Simulation summary

Y3Sb5O12 (space group #217) by HSE06 => calculated energy band gap 4.19 eV
TmSF (space group P63/mmc) by r²SCAN (remark: 4f moments left out) => magnetization M 0.00 Bohr magnetons per atom
LiTa(BO3)2 (space group #148) by HSE06 => clamped-ion dielectric permittivity ε(∞) 3.33, lowest optical phonon frequency at Γ 91 cm^-1, highest Γ-point phonon frequency including LO–TO splitting 1447 cm^-1
BaC4O4 (space group #12) by r²SCAN => calculated min. direct gap 3.23 eV
Zr2TcOs (space group #123) by r²SCAN => magnetization M 0.00 Bohr magnetons per atom
Na2Li2CaP2 (space group R-3m) by the Wannier-Mott model (on r²SCAN's masses and permittivity) => Wannier-Mott exciton binding energy 0.049 eV, Wannier-Mott exciton radius 22.4 Å
ZrGeO4 (space group P-421m) by PBE => density 5.53 g/cm3, ΔE vs. competing phases 120 meV per atom, atomization energy per atom 6.13 eV atom⁻¹
Li2ScIn (space group Fm-3m) by PBEsol => logarithmic average phonon frequency ω_log 18.0 meV, electron–phonon coupling constant times mean square phonon energy 79 meV²
Tl2YSbS4 (space group #166) by r²SCAN => largest principal effective mass of holes 0.47 mₑ, m*_DOS,h 0.36 mₑ, energy separation to the next band at the valence band maximum 1.32 eV, minimum splitting between the top two valence bands near the VBM 0.97 eV, largest effective mass of either carrier type along any direction 0.59 mₑ
CsBiBr2F2 (space group #123) by r²SCAN => magnetization M 0.00 Bohr magnetons per atom
TlF-I (space group P4/nmm) by rev-vdW-DF2 => E_form -1.78 eV atom⁻¹; vs observed: TlF (Pbcm): formation enthalpy = -325 kJ/mol (298 K)
YbH2 (space group #189) by PBEsol, Reuss's bound at 300 K => B_R (300 K, PBEsol) 57 GPa; vs observed: YbH2 (orthorhombic Pnma): bulk modulus = 40.2 GPa (Murnaghan equation of state, high-pressure XRD)